Na2MoOF5 (space group No. 107) by HSE06 hybrid DFT => density 2.666 g/cc, mean nearest-neighbor separation 1.989 Å, cell parameter a 5.740 Å, lattice constant c 9.564 Å, avg. NN distance at the Na site (12 neighbors) 3.034 Å